{"compound": "bare Co(0001)", "system": "surface Co atom (bonded to 9 Co, and to F of the adsorbate; 0.1 Å above the adsorbate-free surface's top heavy atom; one of 5 alike) beside the adsorbed product of the step MoF6 → MoF5* + F*, coverage 1.19 per nm²", "method": "r²SCAN ΔSCF on r²SCAN+rVV10 geometries", "remark": "its lab check passed, but had no case like this; its calibration, in a metal, may not carry over; the product may have lower forms; about the mean of a spin-split line", "Co 2p3/2 binding energy (referenced to the Fermi level, calibrated to one measured line) [eV]": 778.36}
{"compound": "near-interface oxygen vacancy in a-Al2O3/a-InGaZnO4", "system": "interface 1, depth 1.5 Å into a-InGaZnO4, CN(Ga) = 1, CN(In) = 2, Fermi energy at the a-InGaZnO4 VBM, molecular O2 as reference", "method": "HSE06", "remark": "one site in one model; a nearby site is lower; a lower state of another sort isn't counted; a lower structure may be missing; not checked against measurements", "defect formation energy in charge state +2 [eV]": -1.86}